DFT results

Mn3Fe2V(PO4)6 (space group P1) / r2SCAN+U / electrons per atom (filled shells, P 3p) 1.0 / band centre from the valence band top (filled shells, P 3p) -6.27 eV / electrons per atom (filled shells, O 2p) 5.0 / band centre from the valence band top (filled shells, O 2p) -4.10 eV